| Formula | Theory | Remark | Result |
|---|---|---|---|
| rutile-type TiO₂ (101)–CuAu (101) interface | r²SCAN+rVV10 with HSE06 band edges | - | n-type Schottky barrier height 0.51 eV |
| largely disordered Ti3Ba on amorphous ZrO2 | r2SCAN | a learned potential made the glass; this method failed its lab check | effective work function 3.415 eV |
| AlN (0001̄) contacted by MgRh | r2SCAN | - | interface energy 2.06 J/m² |
| Si (110) contacted by Sr₅Ge₃ | r2SCAN | - | interface energy 0.67 J/m² |